a vertical BN/WTeSe heterostructure of monolayers was studied in HSE06 with r2SCAN's spin-orbit shift, where its computed band gap of the bottom layer equals 1.49 eV and its computed band gap of the top layer equals 5.65 eV. Within HSE06 with r2SCAN's spin-orbit shift, a vertical WSTe/Mo$_{0.75}$W$_{0.25}$Se$_2$ heterostructure of monolayers is found to have a computed band gap of the bottom layer of 1.78 eV and a computed band gap of the top layer of 1.65 eV. a vertical CH/MoS$_2$ heterostructure of monolayers was studied in HSE06 with r2SCAN's spin-orbit shift, where its computed band gap of the bottom layer equals 2.07 eV and its computed band gap of the top layer equals 4.32 eV. CF on Mo0.25W0.75Se2 was studied in HSE06 with r2SCAN's spin-orbit shift, where its computed band gap of the bottom layer equals 1.74 eV and its computed band gap of the top layer equals 4.91 eV. Within HSE06 with r2SCAN's spin-orbit shift, a vertical phosphorene/PtTeS heterostructure of monolayers (remark: unreliable, as it has next to no gap) is found to have a computed band gap of the bottom layer of 1.23 eV and a computed band gap of the top layer of 1.55 eV. a vertical Mg(OH)$_2$/MoSe$_2$ heterostructure of monolayers was studied in HSE06 with r2SCAN's spin-orbit shift, where its computed band gap of the bottom layer equals 1.79 eV and its computed band gap of the top layer equals 4.69 eV. a vertical GeBi$_2$Te$_4$/HfNI heterostructure of monolayers was studied in HSE06 with r2SCAN's spin-orbit shift, where its computed band gap of the bottom layer equals 1.37 eV. WSi2N4 on PtSeTe was studied in HSE06 with r2SCAN's spin-orbit shift, where its computed band gap of the bottom layer equals 1.13 eV and its computed band gap of the top layer equals 2.73 eV.